First-principles data

Calculations on Co3 Ni1 U4 in R3m, No. 160 with derived from the RPA on the volume (on r²SCAN's orbitals) yield a density by the RPA of 16.69 g/cm³. With derived from the RPA on the volume (on r²SCAN's orbitals), we obtain for LiBaLaTeO6 in R3 a density by the RPA of 6.50 g/cm³. Calculations on Ir7 Re2 Ru3 in Amm2, No. 38 with derived from the RPA on the volume (on r²SCAN's orbitals) yield a density by the RPA of 19.79 g/cm³. With derived from the RPA on the volume (on r²SCAN's orbitals), we obtain for Be1 O5 Si2 in Ccc2, No. 37 a density by the RPA of 2.60 g/cm³.